Simulation summary

compound & symmetry & system & experimental value & functional & remark & result \\
\hline
LaMg6Sn2 & P4/mmm & (102) surface & - & r²SCAN & - & electron work function 3.61 eV \\
CuGa2AsS2 & I-4m2 & - & - & r²SCAN & - & mass per unit volume 4.74 g/cc; decomposition energy ΔE$_{d}$ (compound minus competing phases) 39 meV/atom; cohesive energy per atom 3.65 eV per atom \\
calcium bismuth oxide CaBi$_{4}$O$_{9}$ & #13 & - & - & r²SCAN & - & bulk modulus K 82 GPa \\
ordered HfGe$_{1.5}$Si$_{0.5}$ & #51 & - & - & r²SCAN & - & bulk modulus K 124 GPa \\
CaMgHg & Pnma & - & - & Meep, on r²SCAN & - & polarization extinction ratio (PER) of the wire grid at 193 nm 4.7 dB; WGP transmission T (λ = 193 nm) 20 % \\
ruthenium tin carbide Ru$_{3}$SnC & #221 & - & - & r²SCAN & - & mass per unit volume 10.71 g/cc; cohesive energy per atom 5.88 eV per atom; electronic density of states at the Fermi level N(E$_{F}$) 0.26 per eV per atom \\
calcium indium nitride CaInN & #129 & - & - & r²SCAN+rVV10 & - & magnetization M 0.00 Bohr magnetons per atom \\
SrCo$_{2}$(PO$_{4}$)$_{2}$ & #147 & gap: own, wavelength: 589, thickness: 500 & - & r²SCAN+U with independent particles and r²SCAN+U's gap, at long wavelengths & - & independent-particle refractive index in the long-wavelength limit 1.658; static birefringence Δn (IPA) 0.010 \\
gadolinium indium oxide Gd$_{3}$InO$_{6}$ & #148 & - & - & HSE06, on the structure from r²SCAN+rVV10, of the electrons alone, at long wavelengths & - & Δn 0.026; refraction index 1.939 \\
zinc manganese fluoride ZnMnF$_{6}$ & #148 & - & - & HSE & - & maximum phonon frequency ω$_{max}$ at Γ (HSE06, no NAC) 658 cm^-1; HSE06 integrated intensity of the strongest infrared band 1521 km/mol per formula unit; summed intensity of all IR-active modes per unit volume with the HSE06 hybrid functional 30.19 km/mol per Å³; strongest IR line intensity normalized to the sum of all IR intensities, calculated with HSE06 50 %; strongest IR-active phonon frequency from the HSE06 hybrid functional 591 cm^-1 \\
sodium iron tin oxide NaFeSnO$_{4}$ & #26 & - & - & Boltzmann equation in r²SCAN+U & - & wave-like tunneling fraction of the lattice thermal conductivity at 300 K from the Boltzmann transport equation with r2SCAN+U 7.01 %; mean phonon Γ/ω (r2SCAN+U, 300 K) 1.9 % \\
scandium hafnium nitride ScHf$_{3}$N$_{4}$ & #65 & - & - & r²SCAN, from the optical spectrum & - & free-carrier plasma frequency ω$_{p}$ 7.50 eV \\
SnO$_{2}$ (tin dioxide) & #122 & - & SnO2 (P42/mnm): Young's modulus = 263 GPa (298 K); SnO2 (cassiterite (rutile structure), P42/mnm): shear modulus = 101.8 GPa (298 K, isotropic average) & r²SCAN & - & shear modulus 6 GPa; Young's modulus E 16 GPa \\
ordered As$_{2}$Te$_{1.5}$S$_{1.5}$ & #26 & - & - & HSE06+D3 & - & calculated energy band gap 0.39 eV \\
BeAl$_{2}$SiN$_{4}$ & #121 & - & - & r²SCAN & - & phonon thermal conductivity κ$_{ph}$ in the direction where it is highest, from the Boltzmann equation with r2SCAN at 300 K 118.37 W m⁻¹ K⁻¹ \\
Hf2ZrSb & P42/mmc & - & - & r²SCAN & - & atomic volume 21.6 Å³ per atom \\
Ra4Hf3TiO12 & P4/mmm & - & - & r²SCAN & - & bulk modulus K 168 GPa \\
zirconium tungsten oxide ZrWO$_{4}$ & #141 & - & - & Boltzmann equation in r²SCAN+U & without scattering by spins & κ$_{L}$,max/κ$_{L}$,min at 300 K from the r²SCAN+U phonon BTE 1.02; lattice thermal conductivity along the least conductive direction at 300 K (BTE, r2SCAN+U) 14.37 W m⁻¹ K⁻¹; r2SCAN+U direction-averaged lattice thermal conductivity κ$_{L}$ at 300 K 14.48 W m⁻¹ K⁻¹ \\
YNi$_{2}$B$_{2}$C (yttrium nickel borocarbide) & #139 & - & - & GGA-PBEsol & - & mass per unit volume 6.29 g/cc; decomposition energy ΔE$_{d}$ (compound minus competing phases) -33 meV/atom; electronic density of states at the Fermi level N(E$_{F}$) 0.54 per eV per atom \\
yttrium zirconium oxide YZr$_{4}$O$_{9}$ & #1 & - & - & r²SCAN & - & mass per unit volume 5.77 g/cc; decomposition energy ΔE$_{d}$ (compound minus competing phases) 83 meV/atom; cohesive energy per atom 7.39 eV per atom \\
zinc silicate phase III & - & temperature: 900, bands: hse06, doping: 19 & - & Boltzmann transport with scattering in proportion to the density of states (r²SCAN's bands fitted to HSE06's, with spin-orbit coupling) & - & Seebeck coefficient at 900 K and an electron concentration of 10¹⁹ cm⁻³ (scattering rate proportional to the DOS) -271 uV/K; thermoelectric power for 10¹⁹ holes/cm³ at 900 K in the DOS scattering model 520 uV/K \\
RuZn intermetallic & #187 & - & - & r²SCAN & - & maximum on-site magnetic moment 0.92 Bohr magnetons; saturation magnetisation μ_0M_s 0.40 T; modulus of the electron spin polarization P(E$_{F}$) 23 %; E(lowest non-FM order) − E(FM) 7 meV per magnetic atom \\
CrPS$_{3}$ & #12 & - & - & r²SCAN+rVV10 & - & mass per unit volume 3.11 g/cc; decomposition energy ΔE$_{d}$ (compound minus competing phases) 70 meV/atom; cohesive energy per atom 3.90 eV per atom \\
tsumoite (bismuth monotelluride) & - & - & - & Meep, on r²SCAN+rVV10 & - & polarization extinction ratio (PER) of the wire grid at 193 nm 10.2 dB; WGP transmission T (λ = 193 nm) 24 % \\